Simulation summary

Crystal; Symmetry; System; Method; Remark; Result
RuCo2Ni2Al5; Cm; (11-20) surface, 8.1 Å film; HISS; -; "DOS near E_F (about ±0.2 eV) 0.206 states/eV per atom; spin polarisation near the Fermi level -4.50 %; largest local magnetic moment (spin contribution) 1.764 Bohr magnetons"
MoPd5; -; (10-10) film, about 8 Å thick ({11-20} on the underlying hexagonal axes), with Ag for the outermost Pd; WC; -; DOS near E_F (about ±0.2 eV) 0.905 states/eV per atom
RhIr₂; -; (001)-cut slab, around 11 angstroms thick, outermost rhodium swapped out for cobalt; PBEsol; -; "DOS near E_F (about ±0.2 eV) 1.300 states/eV per atom; spin polarisation near the Fermi level -10.40 %; largest local magnetic moment (spin contribution) 1.081 Bohr magnetons"
Ni₂RhTe₆; #162; (112̄0) face, thickness t = 13.4 Å; r2SCAN+rVV10; -; DOS near E_F (about ±0.2 eV) 0.483 states/eV per atom
CuZrHfSi₄; -; (001)-cut slab, thickness t ≈ 7 Å (ordered-cell indices), Au substitution at the outermost Cu sites; HSE06; doubtful; DOS near E_F (about ±0.2 eV) 0.433 states/eV per atom
WMo2AlN4; P3m1; (11-20) surface, 7.4 Å film; PBEsol; doubtful: a missing or small moment may come from starting with too little spin, or none; DOS near E_F (about ±0.2 eV) 0.334 states/eV per atom
B2 VRu; Pm-3m; (110) surface, 10.5 Å film; HSE06; -; DOS near E_F (about ±0.2 eV) 0.795 states/eV per atom
Zn₂Au₂Ti; #63; -; BEEF-vdW; -; DOS near E_F (about ±0.2 eV) 0.465 states/eV per atom
InRh₃; #59; (100) face, thickness t = 4.5 Å; r2SCAN; -; DOS near E_F (about ±0.2 eV) 0.929 states/eV per atom
PdNbTi₂; #123; (110) face, thickness t = 11.2 Å; SOGGA; -; DOS near E_F (about ±0.2 eV) 1.329 states/eV per atom
AlGaPd; #107; -; HISS; -; "DOS near E_F (about ±0.2 eV) 0.182 states/eV per atom; Fermi-surface average of v_F 13.11 10⁵ m/s"
Al₃NiY; #62; (010) face, thickness t = 6.0 Å; PBEsol; -; DOS near E_F (about ±0.2 eV) 0.687 states/eV per atom